Compound  Symmetry  System  Method  Remark  Result  expt.
europium sulphide (EuS)  Fm-3m, No. 225  (001)-oriented surface, 11.4 Å film  DFT-PBEsol  -  magnetic moment per atom 3.5 μB per atom  -
SrHg2Si2  Imm2  Al substituting for Si (5-fold site), under -1.2% of biaxial strain in the (001) plane (on the ordered crystal's own axes), 7.14% Al  DFT-PBE  -  electronic DOS in a window of about ±0.4 eV centered on the Fermi energy 0.296 states/eV per atom  -
(11-20)-oriented Al5PAs4 surface  R3m, No. 160  6.0 Å film  MS2  -  electron affinity χ 5.0 eV  -
Sc3Sb3Se2STe6  -  sheet  DFT-r2SCAN  doubtful: it includes the strain energy of another functional's geometry  mixing enthalpy ΔH_mix with respect to ScSbSeTe2 and ScSbSTe2 in the same 2D structure 0.579 meV atom⁻¹  -
GeBi2Te4  R3m  sheet, 1 layer  DFT-HSE06  doubtful: the step to a band edge, which was taken from another method's bands, may not hold here  computed smallest valence-to-conduction band gap at the same k-point 0.884 eV  bulk GeBi2Te4 (R-3m): band gap 0.2 eV (0 K)
(11-20)-oriented HgZnS2 surface  P3m1, No. 156  7.9 Å film  DFT-PBEsol  -  E_surf 0.2 J/m2  -
Pd3PtS4  Fmmm, No. 69  -  MACE-MPA-0 (machine-learned potential)  -  modulus of rigidity (Hill average) 24.33 GPa; modulus of elasticity (Hill average) 67.66 GPa; frequency of the highest optical mode at Γ in the computed cell 382.5 cm⁻¹; ΔH_mix relative to PtS (P42/mmc) and PdS (P42/mmc) -12.13 meV atom⁻¹; Voigt-Reuss-Hill Poisson ratio ν_VRH 0.390; speed of sound (longitudinal, polycrystalline) 4.423 km s⁻¹  -
nickel monophosphide (NiP)  Pbca, No. 61  (010)-oriented surface, 6.9 Å film  PET-OMat-S (machine-learned potential)  -  E_surf 0.8 J/m2  -
HfZr3O8  Amm2, No. 38  lutetium on the zirconium site (site 2 of 2), 1 in 6  LAK  -  computed largest eigenvalue gap in the neighborhood of the Fermi level 4.742 eV; computed E_LUMO − E_HOMO 0.000 eV  -
Zn2SiGeN4  Pc, No. 7  -  SCAN  -  direction-averaged hole mass mh (harmonic mean) 0.717 m₀  -
silicon(IV) oxide (SiO2)  -  (0001) film, about 7 Å thick, with Se for the outermost O  HSE06@PBE  -  electron affinity χ 3.6 eV  -
IrGe  -  (001) film, about 9 Å thick, with Si for the outermost Ge  DFT-PBEsol  -  electronic DOS in a window of about ±0.2 eV centered on the Fermi energy 0.337 states/eV per atom  -
(11-20)-oriented In2NP surface  P3m1, No. 156  3.9 Å film  DFT-HSE06  -  computed smallest valence-to-conduction band gap at the same k-point 2.530 eV  -
AlIr  R-3m  neutral Al vacancy, 32-atom cell  DFT (LDA)  -  electronic DOS in a window of about ±0.4 eV centered on the Fermi energy 0.521 states/eV per atom  -
(010)-oriented NbVAs4 surface  Cm, No. 8  10.1 Å film  WC  -  work function Φ 4.4 eV  -
HfZrTi2Ge2Si6  C2  -  DFT-PBEsol  -  formation energy from the elements -0.6 eV per atom  -
NbWS3Se  Cm, No. 8  -  PBE+D3(BJ)  -  electronic DOS in a window of about ±0.2 eV centered on the Fermi energy 0.449 states/eV per atom  -
FeB-type MnB  Pnma  (001) surface, 8.1 Å film  DFT-PBEsol  doubtful  electronic DOS in a window of about ±0.2 eV centered on the Fermi energy 0.662 states/eV per atom  -
Mo3CrN4  P-6m2, No. 187  -  WC  -  electronic DOS in a window of about ±0.4 eV centered on the Fermi energy 0.532 states/eV per atom  -
Cu3NbSe2S2  Cmm2, No. 35  -  PET-MAD-S 1.6 (machine-learned potential)  -  ΔH_mix relative to Cu3NbS4 (P-43m) and Cu3NbSe4 (P-43m) -4.470 meV atom⁻¹  -
SnSi3  R-3m, No. 166  -  r²SCAN+SOC  -  electronic DOS in a window of about ±0.4 eV centered on the Fermi energy 0.073 states/eV per atom  -
(110)-oriented TiMoSi4 surface  F222, No. 22  6.1 Å film  rVV10  -  work function Φ 4.4 eV  -
W4Mo  C2/m  (110) surface, 8.5 Å film  DFT-r2SCAN  doubtful: it includes the strain energy of another functional's geometry  E_surf 3.7 J/m2  -
NbWCSi  Pmm2, No. 25  nitrogen on the carbon site, 25% N  r²SCAN+rVV10  -  electronic DOS in a window of about ±0.4 eV centered on the Fermi energy 0.385 states/eV per atom  -